Simulation summary

Task: estimate the r2SCAN+rVV10 result for a surface Ir atom (bonded to 9 Ir, and to Cl and Mo of the adsorbate; 0.1 Å above the adsorbate-free surface's top heavy atom) beside the adsorbed product of the step MoCl4* → MoCl3* + Cl* (earlier: MoCl5 dissociates at its bond to Cl) on clean Ir(111) (areal coverage of 0.98 per square nanometer) (remark: the product may have lower forms).
Answer: smallest bonded Ir–Ir distance 2.67 angstrom, upper end of the Ir–Ir bond-length range 2.83 angstrom, Ir–Cl bond length to the adsorbate 2.37 angstrom and Ir–Mo bond length to the adsorbate 3.02 angstrom